Computed values

(010) Cu4Ag5 surface [Fmm2], 11.8 Å slab by r2SCAN+SOC => work function 4.27 eV
(11-20) CoNbGe surface [P63mc], 8.0 Å slab by DFT (LDA) => work function 4.48 eV